Calculated properties

When sulfur replacing oxygen in cubic antiperovskite Sr3SnO (1 of 7 replaced) is calculated with r2SCAN (remark: doubtful), the substitution energy E_sub is 2.30 eV.
We ran PET-MAD-S 1.6 (machine-learned potential) on a neutral gold-site vacancy (site 3 of 3) in HfAu5 (C2/m) (in the gold-rich limit, using a cell of 36 atoms) and found that its E_f is 0.96 eV.